First-principles data

With r2SCAN, we obtain for zinc-blende ZnTe an energy relative to the P63mc (form 1) phase of -2.79 meV/atom.